Computed values

| Crystal | Symmetry | Functional | Result |
|---|---|---|---|
| La3RhIn3Si2 | P-62m | r2SCAN | resistivity times mean free path along worst axis 59.5 ×10⁻¹⁶ Ω m² |
| La4PdIn3 | P4/mmm, no. 123 | r2SCAN | resistivity times mean free path along worst axis 30.2 ×10⁻¹⁶ Ω m² |
| Hf4Fe2Ga5 | P2/m, no. 10 | r2SCAN | resistivity times mean free path along worst axis 29.4 ×10⁻¹⁶ Ω m²; spin polarisation of current 29 % |
| Y3MnNi8 | R3m, no. 160 | r2SCAN | resistivity times mean free path along worst axis 19.7 ×10⁻¹⁶ Ω m²; spin polarisation of current -9 % |
| Pd5Te2 | C2/c, no. 15 | r2SCAN | resistivity times mean free path along worst axis 24.3 ×10⁻¹⁶ Ω m² |
| Sc3CSb | Cmcm, no. 63 | r2SCAN | resistivity times mean free path along worst axis 66.4 ×10⁻¹⁶ Ω m² |
| Ti2Co2Ga | Immm, no. 71 | r2SCAN | resistivity times mean free path along worst axis 20.1 ×10⁻¹⁶ Ω m² |
| NiAu2Bi4 | R-3m, no. 166 | r2SCAN+rVV10 | resistivity times mean free path along worst axis 12.3 ×10⁻¹⁶ Ω m² |
| Hf2CuAs3 | P-4m2 | r2SCAN | resistivity times mean free path along worst axis 38.8 ×10⁻¹⁶ Ω m² |
| NpPo | R-3m, no. 166 | r2SCAN+rVV10 | resistivity times mean free path along worst axis 27.6 ×10⁻¹⁶ Ω m² |
| Ti3WIr2 | P4/mmm | r2SCAN | resistivity times mean free path along worst axis 28.5 ×10⁻¹⁶ Ω m² |
| Sc4CoPt3 | Pmmm | r2SCAN | resistivity times mean free path along worst axis 68.7 ×10⁻¹⁶ Ω m² |
| CaPd2Sn | R-3m | r2SCAN | resistivity times mean free path along worst axis 16.8 ×10⁻¹⁶ Ω m² |
| TaNi2Au | I-4m2, no. 119 | r2SCAN | resistivity times mean free path along worst axis 37.0 ×10⁻¹⁶ Ω m²; spin polarisation of current 17 % |
| CuNiRhS4 | Imma, no. 74 | r2SCAN | resistivity times mean free path along worst axis 95.2 ×10⁻¹⁶ Ω m² |
| Ta5Nb4Sn2 | P-1 | r2SCAN | resistivity times mean free path along worst axis 25.0 ×10⁻¹⁶ Ω m² |